First-principles data

Task: estimate the rev-vdW-DF2 result for an antiparallel bilayer of SnS2 on H-MoTe2 in AbA CbA stacking (stacking notation starts at the bottom, capitals mark anions, common in-plane lattice imposed on the layers) (remark: not checked against measurements; sensitive to the choice of valence shells).
Answer: energy measured from that of the AbA BaC registry 7.09 meV per unit cell and distance from the top atomic plane of the lower layer to the bottom atomic plane of the upper layer 3.131 Å

Task: estimate the transition-state theory on ωB97M-V//r2SCAN+rVV10 result for the reaction O-H* + HfCl4 → O-HfCl3* + HCl on β-phase Si₃N₄(0001) covered by 6.0 OH and 6.0 NH per nm² (at a gas pressure of 10 Pa, in a 1.50 nm² simulation cell) (remark: r2SCAN+rVV10 missed its lab check on sticking probabilities; a lower path may exist; the slab has a lower form).
Answer: log10 of the rate constant of the reverse reaction in s⁻¹ at 250 °C 7.6 and log10 of the probability of reaction per gas-surface collision at 250 °C -5.4

Task: estimate the ωB97M-V/SMD//B3LYP-D4 result for the aqueous cleavage of the Si-N bond of SiF-NH at a corner of the cage Si4(NH)6, whose other corners bear H (a cluster model of silicon nitride) by water (3 further explicit waters, in pure water, associative path) (remark: this method missed its lab check; ωB97M-V's Si-N barriers are far below those from measured etch rates).
Answer: Gibbs energy of activation at 25 °C taken as the largest increase from the reactants or any preceding minimum 76.7 kJ mol⁻¹ and per-bond log10 TST rate (rate in s⁻¹) in water alone at T = 25 °C -0.6

Q: What does LAK give for LiSr₂Ge₃ in Fddd (r²SCAN geometry, a < b < c setting) (remark: its Fermi surface is small, so slight doping could change this greatly)?
A: The areal ballistic conductance for transport normal to the (111) plane is 0.0420 ×10¹⁵ S/m².

Task: estimate the r2SCAN ΔSCF on r2SCAN+rVV10 geometries result for a C atom (in C4CoO4; bonded to O and Co; C-O 1.14 Å, C-Co 1.78 Å; one of 4 alike) of reacted Co2(CO)8 (split into 2 × C4CoO4 (on Co and Si)) on bare CoSi2(111), ending in a Si-Co-Si trilayer (coverage 0.91 per nm²) (remark: not checked against measurements; other products may be lower).
Answer: C 1s CLS after adding the surface's pre-adsorption work function (ref. C bonded to O and 2 Co in Co₂(CO)₈ gas) -1.37 eV, initial-state part of the C 1s shift (relative to C bonded to O and 2 Co in gaseous Co2(CO)8, after adding the adsorbate-free surface's work function) 0.43 eV and final-state (screening) part of the C 1s shift (relative to C bonded to O and 2 Co in gaseous Co2(CO)8, after adding the adsorbate-free surface's work function) -1.80 eV

Q: What does r2SCAN + dilute-defect thermodynamics give for Ru2Si in Pnma (0.2 at.% excess Ru) (remark: this method missed its lab check on diffusion in compounds)?
A: The Q_eff for Ru vacancy-mediated diffusion, ∥ b, 300 °C (E_f + E_m) is 3.35 eV, the Q_eff for Si vacancy-mediated diffusion, ∥ b, 300 °C (E_f + E_m) is 3.58 eV and the effective activation energy for diffusion via Ru interstitials along the b axis at 300 °C (formation + migration) is 4.21 eV.

Q: What does scalar-relativistic LDA give for an isolated pair of neutral He and Sb atoms (lowest electronic state found, classical scattering by the repulsive part of the potential, by centre-of-mass energy) (remark: not checked against measurements)?
A: The momentum transfer cross-section σ_mt at a collision energy of 100 eV is 1.80 Å², the momentum transfer cross-section σ_mt at a collision energy of 300 eV is 0.894 Å², the momentum transfer cross-section σ_mt at a collision energy of 1000 eV is 0.362 Å² and the momentum transfer cross-section σ_mt at a collision energy of 3000 eV is 0.135 Å².

Q: What does DD-RSH-CAM give for As on O's site in alpha-Ga2O3 in R-3c?
A: The nearest-neighbor As-O distance (charge state +3) is 1.78 Å, the displacement of As from the lattice site in charge state +3 is 1.34 Å, the nearest-neighbor As-O distance (charge state +1) is 1.87 Å, the displacement of As from the lattice site in charge state +1 is 0.77 Å, the nearest-neighbor As-Ga distance (charge state -1) is 2.21 Å and the displacement of As from the lattice site in charge state -1 is 0.07 Å.

Q: What does HSE06 on r2SCAN geometries give for an O atom (bonded to 1 In, 1 Ga and 2 Zn at 1.93 to 2.16 Å) in non-crystalline InGaZnO₄ (pristine, quenched model 6) (remark: such values missed their lab check; a learned potential made the glass)?
A: The oxygen-17 quadrupolar coupling C_Q is -1.14 MHz.

Task: estimate the LDA on r2SCAN+rVV10 geometries result for Y dopant on the Hf site at the 180° (110) domain wall in orthorhombic Pca2_1 Hf₀.₅Zr₀.₅O₂ (with the tetragonal pattern reversed and the polar layers in register, cations ordered in planes that alternate along c, charge -1, defect at (0.5, 0.5, 0) of the non-polar parent's cell, one defect per 74 Å² of wall) (remark: not checked against measurements; uncorrected for its images' field, which can attract the wall).
Answer: binding energy between defect and domain wall, E_b > 0 for attraction 0.106 eV and magnitude of the energy change of the defect from one domain to the other 0.000 eV

Q: What does DD-r2SCAN give for Sc at the Si position in 4H-SiC (at the k site of Si, total magnetic moment 1 μ_B for q = 0 and 0 μ_B for q = -1) (remark: such values missed their lab check)?
A: The spectral width of the emission at T = 0 K (e⁻ capture, initial q = 0) is 0.41 eV.

Task: estimate the harmonic transition-state theory on rev-vdW-DF2 result for *CH₃NH₂ → *CH₃ + *NH₂ on the Al-terminated (100) facet of RuAl (remark: this method missed its lab check on barriers).
Answer: log10 of the site-normalized backward rate constant in s⁻¹ at unit coverages, 300 °C -10.7 and log10 of the reactive sticking coefficient at 300 °C -8.6

Task: estimate the CCSD(T)//ωB97X-D3(BJ) result for the gas-phase dissociative electron attachment e⁻ + SiMe(NH2) → SiMe⁻ + NH2 (remark: not checked against measurements).
Answer: 0 K thermochemical threshold energy 3.67 eV

Task: estimate the ωB97X-D3(BJ) result for gaseous ZnEt2(py)⁺ (doublet, cation of: diethyl(pyridine)zinc).
Answer: highest Hirshfeld spin population on one ethyl ligand 0.72 and Hirshfeld spin population on the pyridine ligand 0.01

Q: What does r2SCAN meta-GGA give for Cd on Si's site in alpha-quartz SiO2 in P3221 (net spin 1 μB at charge +1 and 0 μB at charge 0) (remark: it has rearranged away from the named sites; the same atoms are lower as another defect)?
A: The ΔQ (+1/0) is 3.32 amu^½ Å and the maximum displacement of any atom between the q = +1 and q = 0 geometries is 0.23 Å.

Q: What does ωB97M-V/SMD//B3LYP-D4 give for the second transition state in the aqueous cleavage of the Si-O bond of SiH(OSiH3)2-OSiH3 (a cluster model of hydrogen silsesquioxane) by water (3 further explicit waters, in pure water, associative path; at this point: H transfer)?
A: The Si-O WBO (bond to leaving group) is 0.54, the IAO charge on the central Si atom is 1.63 e and the IAO partial charge of the leaving oxygen atom is -1.01 e.

Task: estimate the optB88-vdW//rev-vdW-DF2 result for trigonal V₆C₅ (remark: not checked against measurements).
Answer: Gibbs formation energy at 200 °C, harmonic phonons -0.600 eV atom⁻¹, Gibbs formation energy at 300 °C, harmonic phonons -0.594 eV atom⁻¹ and Gibbs formation energy at 400 °C, harmonic phonons -0.588 eV atom⁻¹

Q: What does rev-vdW-DF2 give for *MoO(NH₂)Cl₄ + *H → *MoO(NH₂)Cl₃ + *HCl over Mo/N-terminated β-phase Mo₂N(001) (remark: this method puts whole depositions too far uphill)?
A: The reaction energy for separately adsorbed reactants and products is -0.58 eV.

Task: estimate the rev-vdW-DF2//r2SCAN+rVV10 result for the reaction HF(g) → HF(surface, split or whole) on initially bare Si0.5Ge0.5(100), with buckled dimers (p(2×2)), after adsorbing 3.3 HF per nm² (1.23 nm² cell) (remark: r2SCAN+rVV10 missed its lab check on metals; one random arrangement of the alloy).
Answer: mean energy change of the reaction on going from zero to this coverage -2.33 eV and coverage-averaged reaction energy, 1.6 nm⁻² → this coverage -2.29 eV

Q: What does ωB97M-V/SMD//B3LYP-D4 with no outer waters and a literature proton hydration energy give for the aqueous half-reaction [MnF4(H2O)2]⁻ + e⁻ ⇌ [MnF4]²⁻ + 2 H2O (remark: this method missed its lab check; the method's mean absolute error on like measurements is 0.49 V)?
A: The standard reduction potential E° versus the standard hydrogen electrode is 0.13 V.

Task: estimate the r2SCAN+rVV10 result for a freestanding (010)-oriented nonpolar Pbcn ZrO₂ thin film with a thickness of 8 cation layers (Miller indices referred to a 5.0 × 5.6 × 5.2 Å cell, clean surface) (remark: this method missed its lab check; the Pbcn crystal isn't quite a minimum; the film left that phase as it relaxed, and what it became depends on the search).
Answer: (d_1,2 − d_bulk)/d_bulk for cation planes numbered from the surface (mean over both sides of the slab) -5.2 %, (d_2,3 − d_bulk)/d_bulk for cation planes numbered from the surface (mean over both sides of the slab) -5.6 %, (d_3,4 − d_bulk)/d_bulk for cation planes numbered from the surface (mean over both sides of the slab) -6.0 % and (d_4,5 − d_bulk)/d_bulk for cation planes numbered from the surface (mean over both sides of the slab) -6.1 %

Task: estimate the r2SCAN meta-GGA result for a vacancy of Se next to interstitial H in zinc-blende ZnSe in F-43m (charge +1, C2v symmetry, local vibrational mode: the 3rd highest of 3, a bend or wag of H across its bonds to Zn and Zn).
Answer: fractional contribution of the defect's hydrogen atom to the kinetic energy of the mode 0.99 and tilt of the defect H atom's oscillation direction away from ⟨110⟩ 0 °

Q: What does DFT (PBEsol) give for vacancy-compensated Gd-doped Pca2₁ ZrO₂, Gd on 6.25% of cation sites and vacancies on 1.56% of O sites ((111) film, +1% biaxial strain, Zr₃₀Gd₂O₆₃ SQS cell, single domain, axis 1 = long axis, axis 3 ∥ P (fluorite reference)) (remark: not checked against measurements)?
A: The elastic stiffness coefficient c44 (Voigt notation) is 68 GPa, the elastic stiffness coefficient c55 (Voigt notation) is 64 GPa and the elastic stiffness coefficient c66 (Voigt notation) is 98 GPa.

Task: estimate the one-shot HSE06 on r2SCAN+rVV10 orbitals and geometries result for a vacuum-separated HfO₂ (001) slab containing 6 cation planes and constructed from the non-centrosymmetric orthorhombic structure (space group Pca2_1) (polar axis c, 1×2 cell, with 2 × (OH⁻ added on the positive face and H⁺ added on the negative face), doped with 1 Ti for Hf per 52 Å² cell, dopants in the middle layers) (remark: not checked against measurements).
Answer: solution energy E_sol referenced to rutile-phase TiO₂ and monoclinic HfO₂ 0.298 eV per Ti